| Crystal | Space group | Theory | Theoretical band-gap energy [eV] |
|---|---|---|---|
| TlK4Cl5 | No. 87 | HSE06 hybrid DFT | 4.98 |
| NbBa3F10 | No. 63 | HSE06 hybrid DFT | 3.52 |
| elpasolite CrKCs2F6 | - | GW (G0W0@r2SCAN) | 6.80 |
| Na2Rh2GeO6 | C2/m | HSE06 hybrid DFT | 3.78 |
| WMnO3F2 | No. 63 | HSE06 hybrid DFT | 3.70 |
| Ti2ScTe4 | No. 12 | r2SCAN+rVV10 | 0.00 |
| Ca2Cs3At2Cl5 | No. 139 | HSE06 hybrid DFT | 4.80 |
| USr2Cs3Se6 | No. 12 | HSE06 hybrid DFT | 2.34 |